A-lanthanum oxide, (Si_La–v_O) defect complex, charge 0, spin 1/2, on the O site with 4 La at a mean 2.39 Å, about Cs symmetry, nucleus: O with 1 Si at 1.71 Å and 3 La at 2.57 to 2.68 Å, 4.36 Å from the atom with the most spin, mean of 2 alike
functional: HSE06
remark: this charge is never the stable one
¹⁷O A-tensor eigenvalue of smallest magnitude: -4.14 MHz
¹⁷O principal hyperfine coupling constant (middle by magnitude): -4.26 MHz
principal component of A(¹⁷O) with the largest absolute value: -5.61 MHz
core spin-polarisation contribution to A_iso(¹⁷O): 0.22 MHz

HfSiO4 [I41/amd], Al on Si's site next to N on O's site, charge +3, spin 1/2, about C1 symmetry, nucleus: O with 1 N at 1.16 Å and 2 Hf at 2.41 to 2.64 Å, 1.16 Å from the atom with the most spin
functional: HSE06
¹⁷O A-tensor eigenvalue of smallest magnitude: 27.1 MHz
¹⁷O principal hyperfine coupling constant (middle by magnitude): 40.4 MHz
principal component of A(¹⁷O) with the largest absolute value: -104 MHz
core spin-polarisation contribution to A_iso(¹⁷O): 32.0 MHz

monoclinic HfO2 [P21/c], Sc on Hf's site next to interstitial H, charge +1, spin 1/2, about C1 symmetry, nucleus: O with 2 Hf at 2.15 to 2.19 Å and 1 Sc at 2.27 Å, with the most spin
functional: HSE06
¹⁷O A-tensor eigenvalue of smallest magnitude: 74.2 MHz
¹⁷O principal hyperfine coupling constant (middle by magnitude): 74.7 MHz
principal component of A(¹⁷O) with the largest absolute value: -285 MHz
core spin-polarisation contribution to A_iso(¹⁷O): 102 MHz

HfZrO4 [Pc], La on Hf's site next to Ta on Hf's site, polar orthorhombic phase, Hf and Zr in alternate (001) planes, charge -1, spin 1/2, about C1 symmetry, nucleus: O with 1 Ta at 2.14 Å, 2 Zr at 2.15 to 2.26 Å and 1 Hf at 2.26 Å, 2.14 Å from the atom with the most spin
functional: HSE06
¹⁷O A-tensor eigenvalue of smallest magnitude: 5.13 MHz
¹⁷O principal hyperfine coupling constant (middle by magnitude): -6.00 MHz
principal component of A(¹⁷O) with the largest absolute value: 6.36 MHz
core spin-polarisation contribution to A_iso(¹⁷O): 1.58 MHz

monoclinic ZrO2 [P21/c], Cl on O's site next to Mg on Zr's site, charge 0, spin 1/2, on the O site with 3 Zr at a mean 2.09 Å, about C1 symmetry, nucleus: O with 3 Zr at 2.05 to 2.13 Å, 2.69 Å from the atom with the most spin
functional: HSE06
remark: this charge is never the stable one
¹⁷O A-tensor eigenvalue of smallest magnitude: -0.48 MHz
¹⁷O principal hyperfine coupling constant (middle by magnitude): -0.85 MHz
principal component of A(¹⁷O) with the largest absolute value: -16.8 MHz
core spin-polarisation contribution to A_iso(¹⁷O): 4.39 MHz

rutile GeO2 [P42/mnm], As on Ge's site next to Si on Ge's site, charge 0, spin 1/2, about C2v symmetry, nucleus: O with 2 Ge at 1.87 to 1.90 Å and 1 As at 1.95 Å, 1.95 Å from the atom with the most spin, mean of 2 alike
functional: HSE06
remark: this charge is never the stable one
¹⁷O A-tensor eigenvalue of smallest magnitude: -88.6 MHz
¹⁷O principal hyperfine coupling constant (middle by magnitude): -89.0 MHz
principal component of A(¹⁷O) with the largest absolute value: -137 MHz
core spin-polarisation contribution to A_iso(¹⁷O): 11.6 MHz

beta-gallium oxide, (Al_Ga–Li_Ga) defect complex, charge 0, spin 1, on the Ga site with 4 O at a mean 1.84 Å and the Ga site with 6 O at a mean 2.00 Å, about C1 symmetry, nucleus: O with 1 Ga at 1.90 Å, 1 Al at 1.94 Å and 1 Li at 1.98 Å, 3.06 Å from the atom with the most spin
functional: HSE06
¹⁷O A-tensor eigenvalue of smallest magnitude: 32.7 MHz
¹⁷O principal hyperfine coupling constant (middle by magnitude): 34.2 MHz
principal component of A(¹⁷O) with the largest absolute value: -154 MHz
core spin-polarisation contribution to A_iso(¹⁷O): 53.2 MHz

rutile (titanium dioxide), W_Ti, charge 0, spin 1, about Cs symmetry, nucleus: O with 3 Ti at 1.88 to 2.03 Å, 2.03 Å from the atom with the most spin
functional: HSE06
¹⁷O A-tensor eigenvalue of smallest magnitude: 0.15 MHz
¹⁷O principal hyperfine coupling constant (middle by magnitude): 4.14 MHz
principal component of A(¹⁷O) with the largest absolute value: 4.67 MHz
core spin-polarisation contribution to A_iso(¹⁷O): -0.52 MHz

monoclinic IGZO (InGaZnO4) [No. 10], (Li_Zn–W_In) defect complex, Ga and Zn ordered in rows, charge 0, spin 1, on the In site with 6 O at a mean 2.19 Å, about C1 symmetry, nucleus: O with 1 W at 1.98 Å, 1 Li at 2.05 Å and 2 In at 2.17 to 2.21 Å, 1.98 Å from the atom with the most spin
functional: HSE06
remark: sensitive to the k-mesh
¹⁷O A-tensor eigenvalue of smallest magnitude: 0.68 MHz
¹⁷O principal hyperfine coupling constant (middle by magnitude): 2.49 MHz
principal component of A(¹⁷O) with the largest absolute value: -9.70 MHz
core spin-polarisation contribution to A_iso(¹⁷O): 0.75 MHz

cubic Y2O3 [Ia-3], F on O's site next to Zr on Y's site, charge -1, spin 1/2, on the Y site with 6 O at a mean 2.28 Å, about C1 symmetry, nucleus: O with 4 Y at 2.23 to 2.28 Å, 4.06 Å from the atom with the most spin
functional: HSE06
¹⁷O A-tensor eigenvalue of smallest magnitude: -10.7 MHz
¹⁷O principal hyperfine coupling constant (middle by magnitude): -11.1 MHz
principal component of A(¹⁷O) with the largest absolute value: -20.8 MHz
core spin-polarisation contribution to A_iso(¹⁷O): 2.09 MHz

zinc oxide (ZnO), (Ag_Zn–N_O) defect complex, charge 0, spin 1, about C1 symmetry, nucleus: O with 3 Zn at 1.93 to 1.94 Å and 1 Ag at 2.25 Å, 3.44 Å from the atom with the most spin
functional: HSE06
remark: the ground state is unsure
¹⁷O A-tensor eigenvalue of smallest magnitude: -1.51 MHz
¹⁷O principal hyperfine coupling constant (middle by magnitude): -2.74 MHz
principal component of A(¹⁷O) with the largest absolute value: -15.0 MHz
core spin-polarisation contribution to A_iso(¹⁷O): 3.90 MHz

α-quartz SiO2 [P3221], C on Si's site next to S on O's site, charge -1, spin 1/2, about C1 symmetry, nucleus: O with 1 C at 1.36 Å and 1 Si at 1.63 Å, 1.36 Å from the atom with the most spin
functional: HSE06
remark: a lower, rearranged state exists
¹⁷O A-tensor eigenvalue of smallest magnitude: 5.39 MHz
¹⁷O principal hyperfine coupling constant (middle by magnitude): 6.53 MHz
principal component of A(¹⁷O) with the largest absolute value: -46.9 MHz
core spin-polarisation contribution to A_iso(¹⁷O): 12.7 MHz

corundum (alumina), (Ca_Al–Cu_i) defect complex, charge +2, spin 1, about C1 symmetry, nucleus: O with 4 Al at 1.90 to 2.14 Å and 1 Cu at 1.92 Å, 1.92 Å from the atom with the most spin
functional: HSE06
¹⁷O A-tensor eigenvalue of smallest magnitude: -4.50 MHz
¹⁷O principal hyperfine coupling constant (middle by magnitude): -4.57 MHz
principal component of A(¹⁷O) with the largest absolute value: -47.4 MHz
core spin-polarisation contribution to A_iso(¹⁷O): 11.2 MHz

magnesium oxide (MgO), Li_Mg, charge 0, spin 1/2, about C4v symmetry, nucleus: O with 5 Mg at 2.14 to 2.21 Å and 1 Li at 2.30 Å, with the most spin
functional: HSE06
remark: HSE06, which gave the structure, may spread the hole too far
¹⁷O A-tensor eigenvalue of smallest magnitude: 62.7 MHz
¹⁷O principal hyperfine coupling constant (middle by magnitude): 62.7 MHz
principal component of A(¹⁷O) with the largest absolute value: -238 MHz
core spin-polarisation contribution to A_iso(¹⁷O): 84.5 MHz

4H-SiC [P63mc], Mg on Si's site next to O on C's site, 4H polytype, charge +1, spin 1/2, on the hexagonal site of C and the quasi-cubic site of Si, about C1 symmetry, nucleus: O with 3 Si at 1.91 to 1.92 Å and 1 Mg at 2.09 Å, part of the defect, 3.49 Å from the atom with the most spin
functional: HSE06
¹⁷O A-tensor eigenvalue of smallest magnitude: 0.75 MHz
¹⁷O principal hyperfine coupling constant (middle by magnitude): 2.11 MHz
principal component of A(¹⁷O) with the largest absolute value: 2.20 MHz
core spin-polarisation contribution to A_iso(¹⁷O): 0.21 MHz

gallium phosphide (GaP), (O_P–v_Ga) defect complex, charge -1, spin 1/2, about C1 symmetry, nucleus: O with 3 Ga at 1.99 Å, part of the defect, 4.23 Å from the atom with the most spin
functional: HSE06
¹⁷O A-tensor eigenvalue of smallest magnitude: -0.13 MHz
¹⁷O principal hyperfine coupling constant (middle by magnitude): 0.39 MHz
principal component of A(¹⁷O) with the largest absolute value: 0.59 MHz
core spin-polarisation contribution to A_iso(¹⁷O): 0.17 MHz

ZrSiO4 [I41/amd], vacancy of O next to a vacancy of O, charge -3, spin 1/2, about C1 symmetry, nucleus: O with 1 Si at 1.71 Å and 2 Zr at 2.12 to 2.20 Å, 3.9 Å from the atom with the most spin
functional: HSE06
¹⁷O A-tensor eigenvalue of smallest magnitude: 4.19 MHz
¹⁷O principal hyperfine coupling constant (middle by magnitude): 7.47 MHz
principal component of A(¹⁷O) with the largest absolute value: 8.49 MHz
core spin-polarisation contribution to A_iso(¹⁷O): -0.63 MHz